DFT results

With r2SCAN+rVV10, we obtain for the (10-11) surface of CuGaTe2 (R3m) (ending in half a plane of Te over Ga) an electron work function of 4.14 eV.
With r2SCAN+rVV10, we obtain for a (0001)-oriented surface of Sb$_{2}$S (P-3m1) (terminated by Sb over Sb and S) an electron work function of 4.73 eV.
Calculations on a (101)-oriented surface of YNiAl$_{3}$ (Pnma) (terminated by Al over Al and Y) with r2SCAN meta-GGA yield an electron work function of 3.77 eV.
With r2SCAN meta-GGA, we obtain for a (101)-oriented surface of Nb$_{2}$RhPt (I4/mmm) (terminated by Rh over Nb) an electron work function of 4.38 eV.
With r2SCAN meta-GGA, we obtain for a (100)-oriented surface of Zr$_{2}$Nb$_{2}$C$_{3}$ (C2/m) (terminated by Zr over Nb) an electron work function of 4.49 eV.
Calculations on a (001)-oriented surface of CrNi$_{2}$Ir (I-4m2) (terminated by CrNi over NiIr) with r2SCAN meta-GGA yield an electron work function of 4.58 eV.
Calculations on a (100)-oriented surface of BaNb$_{8}$O$_{14}$ (Pbam) (terminated by 3 O over O) with r2SCAN meta-GGA yield an electron work function of 5.07 eV.
Calculations on a (101)-oriented surface of Y$_{5}$Ga$_{3}$ (P4/ncc) (terminated by 2 Y over Y) with r2SCAN meta-GGA yield an electron work function of 3.07 eV.
Calculations on a (001)-oriented surface of ZrNb$_{2}$C$_{3}$ (Immm) (terminated by a half-occupied layer of ZrC over NbC) with r2SCAN meta-GGA yield an electron work function of 2.66 eV.
With r2SCAN meta-GGA, we obtain for the (100) surface of Pd5InP (P4/mmm) (ending in Pd2In over Pd3P) an electron work function of 4.25 eV.
With r2SCAN meta-GGA, we obtain for the (100) surface of Ru2P (Pnma) (ending in Ru over 2 P) an electron work function of 4.51 eV.
With r2SCAN meta-GGA, we obtain for a (111)-oriented surface of Sr$_{3}$Rh$_{8}$B$_{6}$ (Fmmm) (terminated by Rh over Sr) an electron work function of 3.24 eV.
Calculations on a (010)-oriented surface of EuAuIn$_{4}$ (Cmcm) (terminated by 2 In over In) with r2SCAN meta-GGA yield an electron work function of 4.13 eV.
With r2SCAN meta-GGA, we obtain for a (10-12)-oriented surface of BiScRuO$_{6}$ (P-31c) (terminated by 2 O over O) an electron work function of 6.11 eV.
With r2SCAN meta-GGA, we obtain for a (001)-oriented surface of V$_{6}$Ga$_{2}$C (I4/mmm) (terminated by V$_{4}$C over V) an electron work function of 4.34 eV.
With r2SCAN meta-GGA, we obtain for a (100)-oriented surface of Mg$_{4}$InSn$_{5}$ (P4/mmm) (terminated by Mg$_{4}$In over 5 Sn) an electron work function of 3.59 eV.
Calculations on the (100) surface of DyB2C2 (P4/mbm) (ending in B over C) with r2SCAN meta-GGA yield an electron work function of 5.86 eV.
With r2SCAN meta-GGA, we obtain for a (111)-oriented surface of TiNbFe$_{4}$ (F-43m) (terminated by 3 Fe over Nb) an electron work function of 4.64 eV.
With r2SCAN meta-GGA, we obtain for a (010)-oriented surface of Ti$_{2}$Sn$_{3}$ (Cmce) (terminated by Sn over Ti, Sn, Ti, Sn and Sn) an electron work function of 4.40 eV.
Calculations on the (10-12) surface of HoAgPb (P63mc) (ending in Pb over Ho2Ag) with r2SCAN meta-GGA yield an electron work function of 4.01 eV.
Calculations on a (11-20)-oriented surface of TaCrSi (P-62m) (terminated by Cr over 2 Ta) with r2SCAN meta-GGA yield an electron work function of 4.26 eV.
Calculations on a (100)-oriented surface of half-Heusler ZrNiBi (terminated by a half-occupied layer of Ni over ZrBi) with r2SCAN meta-GGA yield an electron work function of 3.95 eV.
With r2SCAN meta-GGA, we obtain for a (0001)-oriented surface of Lu$_{2}$In (P6$_{3}$/mmc) (terminated by Lu over LuIn) an electron work function of 2.66 eV.
Calculations on the (001) surface of EuSi6 (Cmcm) (ending in Si over Si and Si) with r2SCAN meta-GGA yield an electron work function of 4.77 eV.
With r2SCAN meta-GGA, we obtain for a (110)-oriented surface of half-Heusler HfPdSn (F-43m) (terminated by HfPdSn over HfPdSn) an electron work function of 4.14 eV.
Calculations on a (001)-oriented surface of In$_{4}$As$_{3}$Te (I-42m) (terminated by 2 In over 2 As) with r2SCAN+rVV10 yield an electron work function of 4.58 eV.
With r2SCAN meta-GGA, we obtain for a (001)-oriented surface of Zr$_{4}$NiP (P4/mcc) (terminated by NiP over 4 Zr) an electron work function of 4.25 eV.
Calculations on a (12-1)-oriented surface of Y$_{2}$Co$_{3}$Si$_{5}$ (C2/c) (terminated by Y$_{2}$Co$_{3}$Si$_{5}$ over Y$_{2}$Co$_{3}$Si$_{5}$) with r2SCAN meta-GGA yield an electron work function of 4.19 eV.
Calculations on the (001) surface of PrPd2Si2 (I4/mmm) (ending in Pr over Si) with r2SCAN meta-GGA yield an electron work function of 2.58 eV.
With r2SCAN meta-GGA, we obtain for the (100) surface of Y2Hf2N3 (C2/m) (ending in Hf over 2 N) an electron work function of 3.96 eV.
Calculations on the (100) surface of YSi (P21/m) (ending in half a plane of Si over Y, YSi, Y, Si, Si, Y, half a plane of Si and Y2Si) with r2SCAN meta-GGA yield an electron work function of 2.97 eV.
With r2SCAN+rVV10, we obtain for the (110) surface of Ag2CuSnSe4 (I-4) (ending in AgCuSe2 over Se) an electron work function of 5.69 eV.